## CaPtAl (P4/nmm, no. 129), (100) slab, 6.3 Å film
MACE-MPA-0 (machine-learned potential) results
surface energy: 1.0 J/m²